DFT results

GaN with dual cation substitution by Zn (16.7%) and Ti (16.7%) in the layered-hexagonal (h-BN-type) phase, layers held planar (ε_xx = ε_yy = +2% referred to the wurtzite phase's (0001) plane, one SQS realization, Ga32Zn8Ti8N48) was studied in LDA (remark: the same calculation in HSE06 missed its lab check), where its calculated band gap (counting any defect levels) equals 0.9 eV.

Within LDA, rock-salt ZnS doped with 33.3 at.% Mg (cation basis) (zero external stress, random alloy modelled by one Zn32Mg16S48 SQS) (remark: the same calculation in HSE06 missed its lab check) is found to have a calculated band gap (counting any defect levels) of 0.5 eV.

Within HSE06 on r2SCAN+rVV10 geometries, polar orthorhombic ZrO2 (space group Pca2_1) with 6.25% of the cations replaced by Ba and 12.5% by Ta (σ = 0, Zr26Ta4Ba2O64 SQS (one configuration), homogeneous P reversal through Pbcm, O anions traversing the metal planes) is found to have a calculated band gap (at the transition state) of 4.8 eV.

Zr-doped rocksalt ZnO with Zr on 2.08% of cation sites and charge-compensating cation vacancies on 2.08% (zero external stress, random alloy modelled by one Zn46ZrO48 SQS) was studied in r²SCAN (remark: the same calculation in HSE06 missed its lab check), where its calculated band gap (counting any defect levels) equals 1.6 eV.

Within GGA-PBEsol, vacancy-compensated Mg-doped Pca2₁ Hf0.5Zr0.5O2, Mg on 6.25% of cation sites and vacancies on 3.12% of O sites (film constrained in plane to the (001) net of the polar phase, biaxially strained by -2%, own lowest-energy orientation, alloy modeled by one Hf15Zr15Mg2O62 SQS) (remark: not checked against measurements) is found to have a calculated band gap (counting any defect levels) of 3.8 eV.

Within GGA-PBEsol, perovskite BaZrO3 with 2 La for Ba and 1 Ba vacancy in 8 formula units (lowest arrangement found, stress-free, space group Pm) (remark: not checked against measurements) is found to have a calculated band gap of 3.5 eV.

GaN with dual cation substitution by Li (8.33%) and Zr (16.7%) in the layered-hexagonal (h-BN-type) phase, layers held planar (zero external stress, random alloy modelled by one Ga36Zr8Li4N48 SQS) was studied in HSE06 on r2SCAN+rVV10 geometries (remark: this method missed its lab check), where its calculated band gap (counting any defect levels) equals 2.1 eV.

tetragonal (P42/nmc) Hf0.5Zr0.5O2 with Y on 6.25% of the cation sites and H on 3.12% of the anion sites (stress-free, one quasi-random Hf15Zr15Y2O62H2 cell) was studied in HSE (remark: not checked against measurements), where its calculated band gap (counting any defect levels) equals 5.5 eV.

Within HSE06 on r2SCAN+rVV10 geometries, zinc blende GaN with Mg on 16.7% of the cation sites and Sn on 16.7% of the cation sites (stress-free, one quasi-random Ga32Mg8Sn8N48 cell) (remark: this method missed its lab check) is found to have a calculated band gap (counting any defect levels) of 2.2 eV.

Within LDA, perovskite CaTiO3 with 2 K for Ca and 1 O vacancy in 8 formula units (lowest arrangement found, stress-free, space group Pm) (remark: not checked against measurements) is found to have a calculated band gap of 2.4 eV.

vacancy-compensated Al-doped Pca2₁ Hf0.75Zr0.25O2, Al on 6.25% of cation sites and vacancies on 1.56% of O sites (0 GPa, one Hf23Zr7Al2O63 quasirandom supercell, lowest of the unconstrained ferroelectric switching paths found, 32 formula units) was studied in HSE06 on r2SCAN+rVV10 geometries, where its calculated band gap (at the transition state) equals 5.3 eV.

wurtzite AlN with Mg on 8.33% of the cation sites and Hf on 8.33% of the cation sites ((0001) film at -3% biaxial strain, one quasi-random Al40Mg4Hf4N48 cell, lowest unconstrained path found for polarization reversal in 48 formula units) was studied in HSE06 on r2SCAN+rVV10 geometries, where its calculated band gap (at the transition state) equals 3.4 eV.

Within GGA-PBEsol, layered hexagonal (held flat) Al0.75Sc0.25N with Zn on 4.17% of the cation sites and Zr on 4.17% of the cation sites (stress-free, one quasi-random Al32Sc12Zr2Zn2N48 cell) (remark: the same calculation in HSE06 missed its lab check) is found to have a calculated band gap (counting any defect levels) of 1.7 eV.

Within LDA, polar orthorhombic (Pca21) ZrO2 with Lu on 6.25% of the cation sites and compensating vacancies on 1.56% of the O sites (clamped to the polar phase's (111) plane at +2% biaxial strain, in its own lowest orientation, one quasi-random Zr30Lu2O63 cell) (remark: not checked against measurements) is found to have a calculated band gap (counting any defect levels) of 3.4 eV.

Pca21 HfO2 with S replacing 3.12% of the anions (mechanically free, Hf32O62S2 cell, lowest of the unconstrained pathways found for reversing the polarization of 32 formula units) was studied in HSE06 on r2SCAN+rVV10 geometries (remark: the saddle is unconfirmed), where its calculated band gap (at the transition state) equals 4.3 eV.

Within HSE06 on r2SCAN+rVV10 geometries, h-BN-like BeO with 50% Mg substitution on the cation sublattice, layers constrained to be planar (zero external stress, random alloy modelled by one Be24Mg24O48 SQS) (remark: this method missed its lab check) is found to have a calculated band gap (counting any defect levels) of 5.3 eV.

Within DD-PBE0 on r2SCAN+rVV10 geometries, anatase TiO2:In,Ta (1 In and 1 Ta at Ti sites, 16-formula-unit cell) (configuration: lowest-energy found, stress: none, space group: Pm) (remark: not checked against measurements) is found to have a calculated band gap of 3.6 eV.

an antiparallel bilayer of GaSe-type GaTe in AbbA BaaB stacking (site letters run upward through the stack, cations lowercase and anions uppercase) was studied in rev-vdW-DF2 with spin-orbit coupling (remark: not checked against measurements), where its calculated band gap equals 0.7 eV.

Within HSE06 on r2SCAN+rVV10 geometries, a bilayer of MoSiGeN4 (N-Ge-N-Mo-N-Si-N from the bottom) on WSi2N4 in AbBcBbA CbBaBbC stacking (sites lettered from the bottom, anions in capitals, strained to a common lattice) (remark: not checked against measurements) is found to have a calculated band gap of 1.3 eV.

Within rev-vdW-DF2, a PtSe2-supported SnSSe layer (S-Sn-Se upward) in AbC AcB registry (registry given bottom first, anions in caps, strained to a shared lattice constant a) (remark: not checked against measurements; rough, as the gap is nearly or fully closed) is found to have a calculated band gap of 0.1 eV.

vacancy-compensated Gd-doped Pca2₁ Hf0.5Zr0.5O2, Gd on 12.5% of cation sites and vacancies on 3.12% of O sites (film constrained in plane to the (001) net of the polar phase, biaxially strained by +2%, own lowest-energy orientation, alloy modeled by one Hf14Zr14Gd4O62 SQS) was studied in HSE06 on r2SCAN+rVV10 geometries (remark: not checked against measurements; 4f levels left out), where its calculated band gap (counting any defect levels) equals 5.3 eV.

polar orthorhombic (Pca21) Hf0.5Zr0.5O2 with Tm on 12.5% of the cation sites and compensating vacancies on 3.12% of the O sites (stress-free, one quasi-random Hf14Zr14Tm4O62 cell) was studied in GGA-PBEsol (remark: not checked against measurements; 4f levels left out), where its calculated band gap (counting any defect levels) equals 3.8 eV.

Within r²SCAN, t-phase Hf0.5Zr0.5O2 (P42/nmc) with 6.25% Ag (cation-site basis) and 4.69% compensating O vacancies (O-site basis) (zero external stress, random alloy modelled by one Hf15Zr15Ag2O61 SQS) (remark: not checked against measurements; the tetragonal cell is distorted, and is tetragonal only on average) is found to have a calculated band gap (counting any defect levels) of 3.5 eV.

Within r2SCAN+rVV10, rock-salt MgO with 1 Cd for Mg in 16 formula units (stress-free, space group Im-3m) (remark: not checked against measurements) is found to have a calculated band gap of 4.8 eV.